Simulation summary

According to PBEsol ΔSCF on r2SCAN+rVV10 geometries, a surface Ga atom (bonded to 4 O, and to N of the adsorbate; 1.8 Å below the adsorbate-free surface's top heavy atom) beside intact adsorbed Ti(NMe2)4 on bare a-InGaZnO4 (coverage 0.86 × 10¹⁴ cm⁻²) (remark: its lab check passed, but had no case like this; one small patch, and a learned potential made the glass; at best metastable, as a reacted form is lower) has a Ga 2p3/2 core-level shift with respect to the substrate line of -0.25 eV.
According to r2SCAN+rVV10//rev-vdW-DF2, C6H6/Mo(110) (in-plane cell area 1.12 nm²) (remark: not checked against measurements) has a ΔE_ads per adsorbate (mean, 0.9 nm^-2, negative = exothermic) of -2.80 eV, a ΔE_ads per adsorbate (mean, 1.8 nm^-2, negative = exothermic) of -2.77 eV and a ΔE_ads per adsorbate (mean, 2.7 nm^-2, negative = exothermic) of -2.42 eV.
At the DFT (r2SCAN) level, interstitial O2 in a-In2O3 (mean over sites beside voids) (remark: a learned potential made the glass; not checked against measurements, and a related check on crystals missed) shows a (0/2-) transition level below the conduction band of 0.15 eV, a (0/-) acceptor level below the conduction band of 0.22 eV and a (-/2-) double acceptor level below the conduction band of 0.06 eV.
According to optB88-vdW//r2SCAN+rVV10, the reaction C2F3O* → CF3* + CO* at a full inhibitor layer of CF3COOH (bound by CF3COOH → C2OF3* + O* + ½ H2; 3.4 per nm²) on W (110), bare (A = 1.48 nm² per cell) (remark: r2SCAN+rVV10 missed its lab check on layers' densities and losses) has an E_a of 1.82 eV.